{"compound": "gas-phase reaction ReCp(CO)2(N2) → ReCp(CO)(N2) + CO", "method": "PBE0-D3(BJ)", "reactant Re-C distance to the leaving group [Å]": 1.904, "Σ(Wiberg-Mayer bond orders) to the leaving ligand": 1.18, "reciprocal of the compliance constant of the bond that breaks [N/m]": 392, "Bader charge of the leaving ligand in the reactant [e]": -0.33, "De (frozen fragment geometries) [kJ mol⁻¹]": 332}